Simulation summary

According to optB86b-vdW on r2SCAN geometries, a substitutional Ru atom in rhodium metal (#225) (remark: not checked against measurements) has a heat of solution of Ru from bulk ruthenium of 0.05 eV.

According to optB86b-vdW on r2SCAN geometries, an Ag-on-Ni substitution in nickel monosilicide (#62) (remark: not checked against measurements) has a dissolution energy of Ag with elemental bulk Ag and Ni as reference states of 2.42 eV.

According to r2SCAN+rVV10 on rescaled r2SCAN geometries, H trapped at a vacancy of C in TaC (Fm-3m) (H next to 6 Ta, including the vacancy's formation, H taken from H2 gas, removed C referred to the pure element) (remark: not checked against measurements) has a solution energy E_sol excluding zero-point energy of 0.72 eV and a ZPE-corrected solution energy (ZPE from r2SCAN) of 0.69 eV.

At the DD-PBE0 on r2SCAN geometries level, an extra Co atom in hydrogenated amorphous silicon carbide (SiC:H) with 42% H (charge +2, Fermi level at mid-gap, mean over cells' lowest sites) (remark: not checked against measurements; the glass is a bond-switching model; charge or spin leaves the guest in some cells) shows an insertion energy relative to an isolated Co atom of 0.45 eV.

At the PBEsol on rescaled r2SCAN geometries level, P trapped at a vacancy of Al in IrAl (Pm-3m) (P next to 8 Ir and 6 Al, including the vacancy's formation, P taken from P2 gas, removed Al referred to the pure element) (remark: not checked against measurements; the real crystal is probably full of vacancies, unlike this ideal one) shows a solution energy E_sol excluding zero-point energy of 2.01 eV and a ZPE-corrected solution energy (ZPE from r2SCAN) of 2.02 eV.

According to DD-PBE0 on r2SCAN geometries, an extra Na atom in silicon-rich hydrogenated amorphous silicon nitride (SiN:H) with 13% H (charge 0, mean over cells' lowest sites) (remark: not checked against measurements; the glass is a bond-switching model; charge or spin leaves the guest in some cells) has an insertion energy relative to an isolated Na atom of -0.98 eV.

According to HSE06 on r2SCAN geometries, interstitial Co in amorphous HfSiO4 (defect charge +2, EF at mid-gap, mean over cells (lowest-energy site in each)) (remark: not checked against measurements; a learned potential made the glass) has an insertion energy relative to an isolated Co atom of -3.72 eV.

At the PBEsol on r2SCAN geometries level, an extra Mg atom in amorphous SiOₓ with x = 1.5 (charge +2, Fermi level at mid-gap, mean over cells' lowest sites) (remark: not checked against measurements; the glass is a bond-switching model; the glass settled further in some cells) shows a heat of solution relative to bulk Mg of 1.59 eV and an insertion energy relative to an isolated Mg atom of -0.12 eV.

According to PBEsol on r2SCAN geometries, Pt on Al's site in TiAl3 (I4/mmm) (the lowest of the inequivalent sites, rich limits set by the pure elements or spontaneous vacancies, ignoring other compounds) (remark: not checked against measurements) has a solution energy of Pt under Ti-rich conditions, relative to bulk Pt of -1.36 eV and a solution energy of Pt under Al-rich conditions, relative to bulk Pt of -0.82 eV.

According to PBE0-D3(BJ) on r2SCAN+rVV10 geometries, one H2 molecule in non-crystalline SiCN hydrogenated to 21 at.% H (cell formula Si46N32C26H28) (site of lowest insertion energy in one supercell, nearest atom of the unperturbed glass 2.42 Å from its center, tightest contact H–H 2.38 Å) (remark: not checked against measurements; the glass is a bond-switching model; for the intact gas, which may also react with the glass) has a solution energy (relative to the free gas, negative if bound) of -0.17 eV.

At the RPBE on rescaled r2SCAN geometries level, the V_Ti–O complex in dititanium nitride (#136) (vacancy creation plus O insertion beside 5 Ti and 2 N, H2O dissociating to supply O and give off H2, removed Ti at the pure element's chemical potential) (remark: not checked against measurements) shows a solution energy E_sol excluding zero-point energy of 1.89 eV and a ZPE-corrected solution energy (ZPE from r2SCAN) of 1.67 eV.

At the optB86b-vdW on r2SCAN geometries level, Co on Ti's site in Ti5Si3 (P63/mcm) (the lowest of the inequivalent sites, rich limits set by the pure elements or spontaneous vacancies, ignoring other compounds) (remark: not checked against measurements) shows a solution energy of Co under Ti-rich conditions, relative to bulk Co of 0.80 eV and a solution energy of Co under Si-rich conditions, relative to bulk Co of -0.44 eV.

At the r2SCAN+rVV10 level, one He atom in a-SiO2 (lowest-energy site in one cell, centered 3.07 Å from the nearest atom of the pristine glass, shortest contact He–O 3.07 Å) (remark: not checked against measurements; a learned potential made the glass) shows a solution energy (relative to the free gas, negative if bound) of -0.04 eV and an E_sol(with ZPE) − E_sol(without ZPE) of 0.01 eV.

According to r2SCAN+rVV10 on r2SCAN geometries, interstitial Rh in amorphous SiO2 (defect charge +3, EF at mid-gap, mean over cells (lowest-energy site in each)) (remark: not checked against measurements; a learned potential made the glass) has a heat of solution relative to bulk Rh of 10.22 eV and an insertion energy relative to an isolated Rh atom of 4.44 eV.

At the optB86b-vdW on r2SCAN geometries level, a Ru-on-Al substitution in Ta2AlC (#194) (remark: not checked against measurements) shows a dissolution energy of Ru with elemental bulk Ru and Al as reference states of 0.96 eV.

At the DFT-r2SCAN level, interstitial Mg in amorphous Si3N4 (charge state 0, ground-state site in each structural model, averaged over models) (remark: not checked against measurements; a learned potential made the glass; the guest binds to a flaw of the glass in some cells) shows a heat of solution relative to bulk Mg of -1.16 eV and an insertion energy relative to an isolated Mg atom of -2.87 eV.

According to DFT-r2SCAN, interstitial Ir in amorphous HfO2 (defect charge +2, EF at mid-gap, mean over cells (lowest-energy site in each)) (remark: not checked against measurements; a learned potential made the glass; the glass settled further in some cells) has a heat of solution relative to bulk Ir of 3.54 eV and an insertion energy relative to an isolated Ir atom of -3.56 eV.

At the DFT-r2SCAN level, N trapped at a vacancy of Al in AuAl2 (Fm-3m) (N next to 4 Al, one Au atom moved from its own site to a site of Al, including the vacancy's formation, N taken from N2 gas, removed Al referred to the pure element) (remark: not checked against measurements) shows a solution energy E_sol excluding zero-point energy of 1.95 eV and a solution energy E_sol including zero-point energy of 1.96 eV.

According to RPBE on r2SCAN geometries, a Si-on-Ru substitution in ruthenium aluminide (#221) (remark: not checked against measurements) has a dissolution energy of Si with elemental bulk Si and Ru as reference states of 0.73 eV.

According to DFT-r2SCAN, an Au-on-Ta substitution in tantalum disilicide (#180) (rich limits from the elemental reference phases or the onset of spontaneous vacancy formation, neglecting secondary compound phases) (remark: not checked against measurements) has a solution energy of Au under Ta-rich conditions, relative to bulk Au of 4.06 eV and a solution energy of Au under Si-rich conditions, relative to bulk Au of 2.68 eV.

At the HSE06 on r2SCAN geometries level, an extra Ca atom in amorphous Si4O5N2 (charge +1, Fermi level at mid-gap, mean over cells' lowest sites) (remark: not checked against measurements; a learned potential made the glass) shows an insertion energy relative to an isolated Ca atom of -3.38 eV.

According to r2SCAN on r2SCAN+rVV10 geometries, one triplet O2 molecule in BPSG dielectric containing three boron and two phosphorus atoms per 14 silicon atoms (represented by Si28B6P4O75) (site of lowest insertion energy in one supercell, nearest atom of the unperturbed glass 3.01 Å from its center, tightest contact O–O 2.91 Å) (remark: not checked against measurements; the glass is a bond-switching model; the search can miss sites where the gas takes an electron or reacts) has a solution energy (relative to the free gas, negative if bound) of -0.07 eV.

At the PBE0-D3(BJ) on r2SCAN+rVV10 geometries level, one CH4 molecule in hydrogenated a-Si containing 10 atomic percent hydrogen (represented by H12Si108) (site of lowest insertion energy in one supercell, nearest atom of the unperturbed glass 2.51 Å from its center, tightest contact H–H 2.25 Å) (remark: not checked against measurements; a learned potential made the glass) shows a solution energy (relative to the free gas, negative if bound) of -0.25 eV.

According to optB86b-vdW on r2SCAN geometries, a Si-on-N substitution in zirconium nitride (#225) (remark: not checked against measurements) has a heat of solution of silicon (references: bulk Si, N2) of 5.78 eV.